Calculated properties

formula	symmetry	functional	Poisson's ratio (Hill)	polycrystalline longitudinal elastic wave velocity v$_{l}$ [km/s]	polycrystalline transverse sound velocity [km/s]	Debye temperature Θ$_{D}$ from the average sound velocity [K]
magnesium gold antimonide MgAuSb	F-43m	PET-OMAD-S (machine-learned potential)	0.354	3.446	1.637	194.5